Nb₂Zr₃Ge₃ (space group P6₃/mcm); r2SCAN meta-GGA; total magnetic moment per atom 0.00 Bohr magnetons per atom
niobium(IV) fluoride (space group I4/mmm); r2SCAN+rVV10; maximum atomic magnetic moment μ_max 0.41 Bohr magnetons; magnetic polarization J 0.00 T; lowest energy among non-FM spin configurations, referenced to FM -95.8 meV per magnetic atom